First-principles data

formula  symmetry  functional  remark  highest-frequency Γ mode without LO–TO splitting [1/cm]
tetragonal Zr-W compound Zr8W  I4/mmm  GGA-PBEsol  without LO-TO splitting  187
C6H12Bi2O8  P-1  rVV10  without LO-TO splitting  3496
tetragonal In8P2As4BiSb  I-42m  GFN1-xTB (tight binding)  without LO-TO splitting  319
tetragonal aluminum gallium phosphide (Al4GaP5)  I-4  GGA-PBEsol  without LO-TO splitting  436